Computed values

ordered W0.5Mo0.5Pt in Pm, +1.5% uniaxial strain along [001] by r²SCAN → unit-cell edge length a 5.603 Å, b lattice parameter 4.475 Å, cell length c 5.691 Å, density ρ 18.03 g/cm3, mean nearest-neighbour distance 2.740 Å, smallest first-neighbour distance of tungsten 2.706 Å
Na3Y3Se5S in Cm by r²SCAN → unit-cell edge length a 7.110 Å, b lattice parameter 12.31 Å, cell length c 7.278 Å, density ρ 4.204 g/cm3, mean nearest-neighbour distance 2.862 Å, conventional unit cell angle β 109.0 deg